DFT results

Formula & Space group & System & Method & Remark & Result \\
\hline
non-crystalline Al2O3 with 7.2 surface OH groups per square nanometer & - & reaction O-H* + WF6 → O-WF5* + HF at a full inhibitor layer of acetic acid (bound by AcOH + OH* → C2H3O2* + H2O; 5.4 per nm²), less one molecule per cell,, 1.11 nm² cell, gas at 10 Pa & transition-state theory on rev-vdW-DF2//r2SCAN+rVV10 & not checked against measurements; one patch of a glass that a learned potential made; the reference layer relaxed to a lower form; the slab has a lower form; with estimated vibrations & E_a(from adsorbed state, 400 °C) in the Arrhenius rate law 1.67 eV; log10(k/s⁻¹) from the adsorbed state at 400 °C -1.5; common logarithm of the rate coefficient for the reverse process (per second) at 400 °C 8.2; log10 of the reaction probability at 400 °C -15.3 \\
NiAl(110) (clean surface) & - & intact adsorbed aniline, coverage 1.08 per nm² & r2SCAN on r2SCAN+rVV10 geometries & - & Φ_(surface+adsorbate) 3.72 eV \\
amorphous phase of In-Ga-Zn-O with 2:1:1 cation stoichiometry & - & O atom (bonded to 2 In and 1 Ga; 4.00 Å from the defect) at interstitial H (charge -1; as H on metal; nearest metals In at 1.9 Å, In at 1.9 Å, In at 2.9 Å, Zn at 3.3 Å and Ga at 3.4 Å) & HSE06 on r2SCAN geometries & such values missed their lab check; a learned potential made the glass; usually not the lowest form at this charge & ¹⁷O C_Q 5.30 MHz \\
the aqueous cleavage of the In-N bond of InCl2(H2O)-NH2 (a cluster model of InN) by HBr & - & 3 further explicit waters, etchant at 1 mol/L, its parts already together, a path on which the metal first binds the new group & LC-ωPBE-D3(BJ)/SMD//B3LYP-D4 & this method missed its lab check; includes the metal's uptake of water; the metal may hold too few waters & complexation free energy at 25 °C (reactant complex minus separated reactants) -51.2 kJ/mol; G(intermediate) − G(separated reactants) at 25 °C (bond intact, new non-aqua ligand on the metal) -58.0 kJ/mol; free energy of the second transition state (In–N bond breaking) relative to the isolated reactants at 25 °C -5.7 kJ/mol; free energy of the product complex with respect to the isolated reactants at 25 °C -40.7 kJ/mol \\
freestanding 6-cation-layer (001) slab cleaved from bulk C2/m β-Ga2O3 & - & indexed on a 12.2 × 3.0 × 5.8 Å cell, 2×1 cell, with 2 × (O replaced by NH) on each face per 37 Å² cell & r2SCAN on r2SCAN+rVV10 geometries & not checked against measurements; sensitive to the arrangement of H & unsigned vacuum potential jump ΔV_vac between opposite faces 0.00 eV \\
wurtzite AlN with Gd on 16.7% of the cation sites & - & (0001) film at -1% biaxial strain, one quasi-random Al40Gd8N48 cell, single domain & r2SCAN+rVV10 & not checked against measurements & stress-form piezoelectric constant (e33) 1.39 C m⁻²; stress-form piezoelectric constant (e31) -0.72 C m⁻²; stress-form piezoelectric constant (e15) -0.49 C m⁻²; clamped-film piezoelectric coefficient e31,f -1.24 C m⁻² \\
TiN(111) covered by 2/3 ML O + 1/3 ML OH, both on the N sites that continue the bulk lattice & - & S atom (in F4S, which has no bond to the surface; bonded to 4 F) of reacted SF6 (split into F4S (with no bond to the surface) and 2 × F (on Ti)), coverage 1.08 per nm² & RPBE ΔSCF on r2SCAN+rVV10 geometries & its lab check passed, but had no case like this; an idealized termination; other products may be lower; a charge-transfer final state, so the main line may lie higher & BE(S 2p3/2) relative to the Fermi edge with single-line experimental calibration 168.15 eV \\
a-SiO2 with 4.1 F atoms/nm² & - & etch step (*O)SiF3 + CF4(g) → *OCF3 + SiF4(g) (CF4 breaking the last Si-O back bond; once the site has reacted with 1 HF), at the Si that starts bonded to F at 1.56, F at 1.57, F at 1.57 and O at 1.61 Å, whose 1.61 Å bond breaks, 1.45 nm² cell & r2SCAN+rVV10 & one patch of a glass that a learned potential made; one site of one small amorphous model; the surface is metastable, as it has a lower form & transition-state shift in the cell's outward dipole moment, referenced to the surface before the step 0.39 e Å; change in outward dipole moment per cell after the reaction step and removal of any gaseous product, relative to the surface before the step 0.01 e Å \\
the gas-phase reaction SnMe3(nPr) → SnMe3 + nPr & - & - & PBE0-D3(BJ) & - & DH_298 (bond dissociation enthalpy) 265.9 kJ/mol; ΔS_rxn at 298 K and 1 bar 184 J/(mol K) \\
amorphous oxide of Ga and Zn in the atomic ratio 2:1 & - & O atom (bonded to 2 Ga and 1 Zn at 1.80 to 2.03 Å), defect-free, quenched sample 2 & r2SCAN meta-GGA & such values missed their lab check; a learned potential made the glass & ¹⁷O C_Q 3.84 MHz; EFG asymmetry parameter η 0.65 \\
the reaction RhF* → Rh* + F* on Si-terminated MnP-type RhSi(011) (axes b < a < c) & - & - & harmonic transition-state theory on RPBE//rev-vdW-DF2 & a bond is so stretched that an adsorbate may be little more than its pieces & base-10 logarithm of the forward reaction rate constant in s⁻¹ at 200 °C 9.6; base-10 logarithm of the forward reaction rate constant in s⁻¹ at 300 °C 10.1; base-10 logarithm of the forward reaction rate constant in s⁻¹ at 400 °C 10.4 \\
single I_Si defect 4.6 Å beneath the Si-terminated NiSi2(111) surface & - & - & rev-vdW-DF2 & this method missed its lab check on pure metals & E_sub (I from HI(g) − ½H2(g), Si to Si(s)) 3.74 eV \\
scandium replacing aluminum paired with a vacancy of nitrogen at the 180-degree domain wall on (11-20) in wurtzite AlN & - & the armchair inversion boundary, charge +1, defect at (0.333, 0.667, 0) and (0.333, 0.667, -0.5) of the non-polar parent's cell, one defect per 107 Å² of wall & r2SCAN on r2SCAN+rVV10 geometries & not checked against measurements; uncorrected for its images' field, which can attract the wall & E_bind (defect–wall, positive when attractive) 0.157 eV; abs(ΔE) between the two domains 0.214 eV \\
anatase TiO2 with 6 Hf for Ti in 8 formula units & - & one quasi-random cell, stress-free, space group C2/m, the ideal anatase cell's axes a ≤ b & DFT (PBEsol) & the same calculation in PBEsol on the r2SCAN+rVV10 structure missed its lab check & electronic dielectric constant along a 4.78; optical dielectric constant along the b axis 4.74; clamped-ion dielectric constant in the c direction 4.51 \\
Mn substituting for Sc at the Σ5 (210)[001] symmetric tilt grain boundary in L12 Al3Sc & - & 0.89 solute atoms per nm² & LDA + Landauer transport & the same calculation in r2SCAN missed its lab check on pure metals' clean boundaries; what a magnetic solute adds depends strongly on the functional; may not be converged & specific resistance, ↑ spin channel only 3.57 fΩ m²; spin-down specific resistance 3.10 fΩ m² \\
hydrogenated amorphous SiCN with 39 atomic percent hydrogen (simulated as Si36N22C28H54) & - & reaction Si-N + H2O → Si-OH + H-N of one molecule with one Si-N bond, at one 1.77 Å bond picked for a low transition state, with the attacked Si bonded to 2 N and 2 C, and the leaving N to 1 H and 2 Si at angles of 116° and 118° to the bond & r2SCAN+rVV10 & barely checked against measurements; the glass is a bond-switching model; probably about 0.2 eV too low, to judge by coupled cluster on molecules; leaves out any barrier to the bond's final parting & E(TS) − E(free molecule) − E(empty glass) 0.35 eV; barrier height from the molecule's lowest-energy configuration adjacent to the bond 0.79 eV \\
H-occupied O vacancy in amorphous In-Zn oxide with In:Zn = 2:1 & - & charge +1, with H bonded to In at 1.88 Å, In at 2.00 Å, and 2.78 Å from the nearest O & r2SCAN meta-GGA & a learned potential made the glass; this method's wavenumbers just missed their lab check & highest harmonic wavenumber of H 1402 1/cm; Bader atomic charge of H -0.43 e \\
an adatom of S on free-standing monolayer GaS & - & - & dielectric-dependent range-separated hybrid r2SCAN & - & most stable charge state for E_F at midgap 0.00 e; most positive stable charge state 1 e; most negative stable charge state -1 e \\
protonolysis reaction SiH2Cl2(g) + (CH3)3CNH2(g) → SiH2ClNHC(CH3)3(g) + HCl(g) & - & - & PBE0-D3(BJ)//ωB97X-D3(BJ) & - & ΔH_r(T = 298 K) 24.1 kJ/mol \\
In2O3 (amorphous) & - & O atom (neighbours In at 2.08 Å (which has 5 O), In at 2.11 Å (5 O), In at 2.24 Å (6 O), In at 2.29 Å (7 O); 2.52 Å from the defect) at interstitial H (charge -1; as H on metal; nearest metals In at 1.9 Å, In at 2.0 Å, In at 2.8 Å, In at 2.8 Å and In at 3.3 Å) & r2SCAN meta-GGA & such values missed their lab check; a learned potential made the glass; usually not the lowest form at this charge; the sign means little, as η is near 1 & ¹⁷O C_Q -2.22 MHz; EFG asymmetry parameter η 0.99 \\
vacuum-separated Hf0.5Zr0.5O2 (100) slab containing 6 cation planes and constructed from the antipolar orthorhombic structure (space group Pbca) & - & indexed on a 10.0 × 5.2 × 5.1 Å cell, Hf and Zr in alternate planes, with 2 H2O taken up on each face per 27 Å² cell & one-shot HSE06 on r2SCAN+rVV10 orbitals and geometries & not checked against measurements & relative energy (references: bulk monoclinic P21/c and free H2O, 0 K) 45.5 meV per cation; parent-crystal ΔE vs. bulk monoclinic (P21/c) 54.8 meV per cation \\
orthorhombic cobalt diantimonide & - & r2SCAN structure, axes c < a < b & PBEsol + Boltzmann transport with a constant mean free path & not checked against measurements & [ρ(B) − ρ(0)]/ρ(0) (orbital, B ⊥ J, mean of three axes, Bλ = 100 T nm) 0.67 %; [ρ(B) − ρ(0)]/ρ(0) (orbital, B ⊥ J, mean of three axes, Bλ = 1000 T nm) 26 %; orbital Δρ/ρ (B ∥ I, three-axis average, Bℓ = 100 T nm) 0.23 %; orbital Δρ/ρ (B ∥ I, three-axis average, Bℓ = 1000 T nm) 11 % \\
silicon dangling bond back-bonded to three carbon atoms near the interface of Al2O3 with the (0001) face of 4H-SiC & - & 0.9 Å into the 4H-SiC from interface 1, the Si face, (0001), of 4H-SiC against Al2O3, total charge +1, reaction: among the atoms of Si-H + H in a bond of the channel, a step that breaks C-H, Si-H and Al-O and forms O-H & HISS & one path at one site in one model; a more direct path may be much lower; an end point may not be fully relaxed; more than one step, with one saddle converged; the path dips below its end; not checked against measurements & reverse reaction barrier 1.78 eV \\
Mo(110) with adsorbed cyclo-C(CCH)CHCHCHCHCH & - & - & rev-vdW-DF2 & - & ΔZPE of adsorption -0.1 eV; Bader charge on the adsorbate (net) -1.90 e; ΔΦ upon adsorption (1 adsorbate per 1.12 nm²) -0.71 eV; ω_max of the adsorbate (harmonic) 3074 1/cm \\
cubic Nb (niobium) & Im-3m, no. 229 & isolated 1.17 nm thick (110) slab, 5 atomic layers, 300 K, current along [1-1-1] & PBEsol + non-self-consistent spin-orbit coupling on rescaled r2SCAN geometries & not checked against measurements & ballistic conductance normalised to width 20.5 G₀/nm; Sharvin conductance per unit area 1.37 ×10¹⁵ S/m²; ballistic conductance per unit area normalised by its bulk value 0.714; CRTA conductivity divided by the bulk value at identical τ 0.591 \\
gaseous Co(NMe2)⁻ & - & quartet, anion of: (dimethylamido)cobalt & ωB97X-D3(BJ) & - & ZPE 2.167 eV \\
dissociative electron capture by gaseous WOCl4(C2H4) to form the WOCl4⁻ anion and neutral C2H4 & - & - & r2SCAN-D4//ωB97X-D3(BJ) & not checked against measurements & thermochemical onset at 0 K -3.13 eV \\
rearranged form of bare C54-TiSi2(001), after adsorbing 3.8 H per nm² & - & 1.57 nm² cell & r2SCAN+rVV10 & from a provisional projection & ICOHP_avg of unbroken back bonds to Si and Ti (pre-modification, surface Ti that bonds to 1 added H) -1.97 eV; bond-averaged ICOHP after surface treatment for the surviving backbonds to Si and Ti of a surface Ti atom with 1 newly attached H -1.85 eV \\
the gas-phase dissociation Y(MeCp)3⁺ → Y(MeCp)2⁺ + MeCp & - & - & ωB97M-V//ωB97X-D3(BJ) & not checked against measurements & dissociation energy D_0 1.71 eV \\
cubic Al (aluminum) & Fm-3m, no. 225 & pair of off-center substitutional F atoms on Al sites, 108-site supercell, 2.27 Å apart, on lattice sites 2.82 Å apart, sharing no host neighbours, each F beside 2 Al & RPBE on rescaled r2SCAN geometries & the same calculation in r2SCAN missed its lab check on indium's pairs in Cu and Ag; takes r2SCAN's k-mesh correction, which is too large for this functional; may include binding to the vacancy beside F; the interaction reaches far, so further shells and periodic images may matter & binding energy of the complex (positive if association is favoured) 1.024 eV \\
non-crystalline HfO2 with 6.7 surface OH groups per square nanometer & - & reaction C4H10O3P* + H* → BuPO3H2 at a full inhibitor layer of butylphosphonic acid (bound by BuPO3H2 + OH* → PC4H10O3* + H2O; 3.3 per nm²), 1.19 nm² cell & optB88-vdW//r2SCAN+rVV10 & r2SCAN+rVV10 missed its lab check on layers' densities and losses; one patch of a glass that a learned potential made; other bonds change too & reaction energy to the adsorbed products 0.68 eV; ΔE_rxn to the separated products 3.91 eV; energy cost of desorbing the volatile by-product 3.23 eV \\
acid dissociation [TaF4(OH)(H2O)] ⇌ [TaF4(OH)2]⁻ + H⁺ in water & - & - & ωB97M-V/SMD//B3LYP-D4 with 12 explicit outer waters plus a DLPNO-CCSD(T) correction found without them & the same calculation in ωB97M-V/SMD missed its lab check; the method's mean absolute error on like measurements is 1.9 log units & acidity constant pK_a at 25 °C 1.6 \\